DFT results

Task: estimate the r²SCAN result for In3Se2S2 [C2/m].
Answer: enthalpy of formation -0.67 eV/atom

Q: What does r²SCAN give for FePt5 [Cmmm]?
A: The enthalpy of formation is -0.22 eV/atom.